Simulation summary

Within r2SCAN+rVV10, CrSeCl (Pmmn) (remark: the magnetic order is undecided) is found to have a net magnetic moment μ of 1.00 μ_B/atom.
spinel CdIn2Se4 (Fd-3m) was studied in DFT-r2SCAN, where its net magnetic moment μ equals 0.00 μ_B/atom.
MoTe4I (P-1) was studied in rev-vdW-DF2, where its net magnetic moment μ equals 0.00 μ_B/atom.
KTaNbO5 (potassium tantalum niobium oxide) (Amm2) was studied in r2SCAN+rVV10, where its net magnetic moment μ equals 0.00 μ_B/atom.